Calculated properties

Cu₃InSb₂ (I4/mmm, #139) / PET-OMat-S (machine-learned potential) / lowest Γ-point phonon frequency excluding acoustic modes (imaginary reported as negative) -52.43 1/cm
In₃Ga₅P₂As₆ (R3m, #160), under biaxial strain of +1.6% in the (0001) plane, other dimensions fixed / DFT (r2SCAN) / lowest Γ-point phonon frequency excluding acoustic modes (imaginary reported as negative) 27.75 1/cm
LuWO₄ (P2/c, #13), (010) plane strained biaxially by +0.8% / DFT (r2SCAN) / lowest Γ-point phonon frequency excluding acoustic modes (imaginary reported as negative) 83.12 1/cm
In₄BP₅ (I-4m2, #119) / DFT (r2SCAN) / lowest Γ-point phonon frequency excluding acoustic modes (imaginary reported as negative) 46.70 1/cm
TaCr₂ (Fd-3m, #227), under biaxial strain of +2.25% in the (111) plane, other dimensions fixed / DFT (PBEsol) / lowest Γ-point phonon frequency excluding acoustic modes (imaginary reported as negative) 140.3 1/cm
MgZnIn (F-43m, #216) / hybrid DFT (HSE06) / lowest Γ-point phonon frequency excluding acoustic modes (imaginary reported as negative) 139.1 1/cm
Cd₃Zn₂SeTe₄ (R3m, #160) / DFT (r2SCAN) / lowest Γ-point phonon frequency excluding acoustic modes (imaginary reported as negative) 23.20 1/cm / average lattice thermal conductivity at 300 K 4.930 W/m-K / basal-plane (⊥ c) lattice thermal conductivity at T = 300 K 5.153 W/m-K / direction-averaged lattice contribution to the thermal conductivity at 300 K with every element isotopically pure 5.033 W/m-K
Fr₂RbH₃ (I4/mmm, #139) / DFT (PBEsol) / lowest Γ-point phonon frequency excluding acoustic modes (imaginary reported as negative) 24.68 1/cm / average ε∞ 3.562 / static refractive index n(0) averaged over directions 1.887 / refractive index difference ne − no -0.019
α-SnSe (Pnma), +1.6% uniaxial strain along [100], other dimensions held / DFT-LDA / lowest Γ-point phonon frequency excluding acoustic modes (imaginary reported as negative) 27.50 1/cm
GeSi₆C (P3m1, #156), constrained to the SnSi₆C lattice / DFT (PBEsol) / lowest Γ-point phonon frequency excluding acoustic modes (imaginary reported as negative) 73.53 1/cm
Ti₂Nb₄CN₅ (P3m1, #156) / PET-OMat-S (machine-learned potential) / lowest Γ-point phonon frequency excluding acoustic modes (imaginary reported as negative) 72.27 1/cm
Ga₄NP₂Sb (R3m, #160), constrained to the Ga₄NP₂As lattice / DFT (r2SCAN) / lowest Γ-point phonon frequency excluding acoustic modes (imaginary reported as negative) 34.25 1/cm